Crystal  Symmetry  Case  Theory  Result
Cs₂BeSiO₄  No. 216  -  HSE06  theoretical band gap 7.16 eV
BiNi3O6  R3  -  r2SCAN+U  formation enthalpy -1.07 eV atom⁻¹
BeGaReO₆  No. 4  -  r2SCAN  V/N 13.8 Å^3/atom
PbSb2O6-type MnSb₂O₆  -  start: r²SCAN  spin-polarised G₀W₀@r2SCAN (with PBEsol+U's spin-orbit coupling added)  E_g (r²SCAN+G₀W₀+SOC) 3.26 eV; conduction band edge spin splitting (r2SCAN+G0W0 with SOC) 0.00 eV; r2SCAN+G0W0+SOC separation between the conduction band edge and the lowest unoccupied d state 2.97 eV